First-principles data

Pt4B3 (space group C2/c) | r²SCAN | width of the hyperbolic range of photon energy 0.00 eV | chroma C* 4 | lightness L* 79 | redness a* 1 | yellowness b* 4 | least plasma energy over polarisations 3.28 eV